DFT results

Calculations on one NO molecule in densified a-SiO2 with PBE0-D3(BJ) on r²SCAN+rVV10 geometries (remark: not checked against measurements; the glass is a bond-switching model; the search can miss sites where the gas takes an electron or reacts; in some cells a lower path may be missing) yield an overall permeation barrier along the optimal minimum-energy path (MEP) through the glass, referenced to the isolated gas species (5-cell median) of 1.72 eV and a median percolation barrier for diffusion through 5 glass cells, each measured from its deepest site of 1.74 eV. Calculations on an In atom (with a share of the trapped electrons; neighbours O at 2.08, 2.09 and 2.13 Å; nearest metal In at 2.81 Å; 4.34 Å from the defect) at interstitial H (charge -1; as a hydroxyl; nearest metals Zn at 2.3 Å, In at 2.5 Å, In at 2.6 Å, In at 3.0 Å and Ga at 3.5 Å) in low-density a-InGaZnO4 (ρ = 5.53 g/cm³) with DFT-r2SCAN (remark: such values missed their lab check, which had only other elements; a learned potential made the glass; metals trap two of the electrons, and in HSE06 such forms are almost never as stable as charge +1; includes a lasting rearrangement of the glass) yield a ¹¹⁵In quadrupolar coupling constant C_Q of -215 MHz and a quadrupolar asymmetry of 0.38.